Computed values

## tetragonal KAgO(101) on a hexagonal WS$_2$(0001) substrate
r2SCAN+rVV10 with HSE06 band edges results
VBO (KAgO relative to WS$_2$): 0.522 eV
CBO (KAgO relative to WS$_2$): 1.98 eV

## α-SnWO$_4$(010) on a hexagonal Al$_5$C$_3$N(0001) substrate
r2SCAN+rVV10 with HSE06 band edges results
VBO (SnWO$_4$ relative to Al$_5$C$_3$N): -0.687 eV
CBO (SnWO$_4$ relative to Al$_5$C$_3$N): -1.21 eV

## F-43m GaP(110) on F-43m SiC(110)
r2SCAN+rVV10 with HSE06 band edges results
VBO (GaP relative to SiC): 0.784 eV
CBO (GaP relative to SiC): 0.773 eV

## Fm-3m RbF(100) on Pmc21 AlInN2(100) [wurtzite (11-20)]
r2SCAN+rVV10 with HSE06 band edges results
VBO (RbF relative to AlInN$_2$): -6.30 eV
CBO (RbF relative to AlInN$_2$): -1.07 eV

## Fm-3m KF(100) on R-3m SrCN2(01-12)
r2SCAN+rVV10 with HSE06 band edges results
VBO (KF relative to SrCN$_2$): -3.96 eV
CBO (KF relative to SrCN$_2$): 0.0287 eV

## cubic SrSe(100) on a tetragonal Ba$_2$HfS$_4$(001) substrate
r2SCAN+rVV10 with HSE06 band edges results
VBO (SrSe relative to Ba$_2$HfS$_4$): 0.155 eV
CBO (SrSe relative to Ba$_2$HfS$_4$): 1.47 eV

## cubic K$_2$Se(111) on a tetragonal KAgO(101) substrate
r2SCAN+rVV10 with HSE06 band edges results
VBO (K$_2$Se relative to KAgO): 0.00606 eV
CBO (K$_2$Se relative to KAgO): 0.00714 eV

## cubic NaF(100) on a tetragonal Ca$_4$Sb$_2$O(001) substrate
r2SCAN+rVV10 with HSE06 band edges results
VBO (NaF relative to Ca$_4$Sb$_2$O): -5.75 eV
CBO (NaF relative to Ca$_4$Sb$_2$O): 1.73 eV

## cubic ZnS(110) on a rhombohedral NaHoS$_2$(10-14) substrate
r2SCAN+rVV10 with HSE06 band edges results
remark: 4f levels left out
VBO (ZnS relative to NaHoS$_2$): 0.398 eV
CBO (ZnS relative to NaHoS$_2$): 0.692 eV

## cubic GaAs(110) on a cubic La$_2$Hf$_2$O$_7$(110) substrate
r2SCAN+rVV10 with HSE06 band edges results
VBO (GaAs relative to La$_2$Hf$_2$O$_7$): 3.38 eV
CBO (GaAs relative to La$_2$Hf$_2$O$_7$): -1.22 eV

## Fm-3m CdO(100) on P3121 GeO2(01-11), fit 2
r2SCAN+rVV10 with HSE06 band edges results
VBO (CdO relative to GeO$_2$): 2.05 eV
CBO (CdO relative to GeO$_2$): -2.50 eV

## Fm-3m Li2S(110) on I4mm BaSrTi2O6(110) [perovskite (100)], fit 2
r2SCAN+rVV10 with HSE06 band edges results
VBO (Li$_2$S relative to BaSrTi$_2$O$_6$): 1.57 eV
CBO (Li$_2$S relative to BaSrTi$_2$O$_6$): 2.59 eV

## P4/nmm PbClF(001) on P63mc CdS(10-10)
r2SCAN+rVV10 with HSE06 band edges results
VBO (PbClF relative to CdS): -1.23 eV
CBO (PbClF relative to CdS): 0.861 eV

## cubic CsPbCl$_3$(100) on an orthorhombic BaTiO$_3$(100) substrate
r2SCAN+rVV10 with HSE06 band edges results
VBO (CsPbCl$_3$ relative to BaTiO$_3$): 2.73 eV
CBO (CsPbCl$_3$ relative to BaTiO$_3$): 0.767 eV

## R-3m NiCl2(0001) on R-3c InF3(01-12)
r2SCAN+rVV10 with HSE06 band edges results
VBO (NiCl$_2$ relative to InF$_3$): 2.50 eV
CBO (NiCl$_2$ relative to InF$_3$): 0.300 eV

## α-Li$_3$N(10-10) on a hexagonal Mg$_3$BN$_3$(10-10) substrate
r2SCAN+rVV10 with HSE06 band edges results
VBO (Li$_3$N relative to Mg$_3$BN$_3$): 0.947 eV
CBO (Li$_3$N relative to Mg$_3$BN$_3$): 0.375 eV

## P42/mnm NiF2(101) on P212121 BaSiO3(001)
r2SCAN+rVV10 with HSE06 band edges results
VBO (NiF$_2$ relative to BaSiO$_3$): 0.0121 eV
CBO (NiF$_2$ relative to BaSiO$_3$): -0.459 eV

## rhombohedral In$_6$WO$_{12}$(11-20) on a cubic BaS(100) substrate
r2SCAN+rVV10 with HSE06 band edges results
VBO (In$_6$WO$_{12}$ relative to BaS): -1.13 eV
CBO (In$_6$WO$_{12}$ relative to BaS): -0.474 eV

## cubic NaBr(100) on a tetragonal ThOTe(001) substrate
r2SCAN+rVV10 with HSE06 band edges results
VBO (NaBr relative to ThOTe): -1.76 eV
CBO (NaBr relative to ThOTe): 3.03 eV

## fluorite CaF$_2$(111) on a rhombohedral InSe(0001) substrate
r2SCAN+rVV10 with HSE06 band edges results
VBO (CaF$_2$ relative to InSe): -3.58 eV
CBO (CaF$_2$ relative to InSe): 4.79 eV

## cubic HfO$_2$(110) on a SiO$_2$(100) (P4$_1$2$_1$2) substrate
r2SCAN+rVV10 with HSE06 band edges results
VBO (HfO$_2$ relative to SiO$_2$): 0.465 eV
CBO (HfO$_2$ relative to SiO$_2$): -1.66 eV

## Pnma GeSe(001) on Cmce BaSiN2(010)
r2SCAN+rVV10 with HSE06 band edges results
VBO (GeSe relative to BaSiN$_2$): -0.722 eV
CBO (GeSe relative to BaSiN$_2$): -3.53 eV

## tetragonal NiF$_2$(101) on an orthorhombic As$_2$SO$_6$(001) substrate
r2SCAN+rVV10 with HSE06 band edges results
VBO (NiF$_2$ relative to As$_2$SO$_6$): 0.0278 eV
CBO (NiF$_2$ relative to As$_2$SO$_6$): 0.297 eV

## I-42d MgGeP2(100) on P63mc ZnO(11-20)
r2SCAN+rVV10 with HSE06 band edges results
VBO (MgGeP$_2$ relative to ZnO): 1.65 eV
CBO (MgGeP$_2$ relative to ZnO): 1.21 eV